First-principles data

## Li2PRbSSe3 in Cm, no. 8
PET-OMat-S (machine-learned potential) results
bulk modulus: 24 GPa